Calculated properties

compound, case, method, remark, "E_a(from adsorbed state, 250 °C) in the Arrhenius rate law [eV]", "log10 k_fwd (k_fwd in s⁻¹, adsorbed reactant) at 250 °C", log10 of the reactive sticking probability at 250 °C
amorphous SiO2 with 4.1×10¹⁴ OH/cm², "reaction O-H* + Ta(NMe2)5 → O-Ta(NMe2)4* + HNMe2 (Ta(NMe2)5 = pentakis(dimethylamido)tantalum) at a full inhibitor layer of acetic acid (bound by AcOH + OH* → C2H3O2* + H2O; 3.4 per nm²), less one molecule per cell,, at a gas pressure of 10 Pa, in a 1.45 nm² simulation cell", transition-state theory on rev-vdW-DF2//r²SCAN+rVV10, "not checked against measurements; from a constrained structure, not a true saddle; one patch of a glass that a learned potential made; the slab has a lower form; with estimated vibrations", 0.27, 10.1, -6.9